amorphous In-Zn-O with In:Zn = 1:2, Zn atom (bonded to 4 O and 1 H; to 4 O without the defect; 1.87 Å from the defect) at an O vacancy with one H 2.4 Å away (charge -1; as H on metal; the missing O was bonded to 2 In and 2 Zn; the metals nearest to the vacant site are In at 1.8 Å, Zn at 2.2 Å, In at 2.4 Å, Zn at 2.4 Å and Zn at 3.5 Å)
functional: LAK on r2SCAN geometries
remark: such values missed their lab check; a learned potential made the glass; it may ionize in a larger cell; metals trap two of the electrons, and in HSE06 such forms are almost never as stable as charge +1
C_Q (e²qQ/h) of ⁶⁷Zn: -18.2 MHz

C [Fd-3m, No. 227], defect pair of a substitutional Be atom and a substitutional Ge atom (Be_C–Ge_C), charge 0, atom: C with 3 C at 1.51 to 1.53 Å and 1 Ge at 1.84 Å, 1.8 Å from the defect
functional: HSE06 ΔSCF on r2SCAN geometries
remark: such values missed their lab check; one k-point can split like atoms by about 0.3 eV
C 1s BE shift vs. pristine crystal: -1.28 eV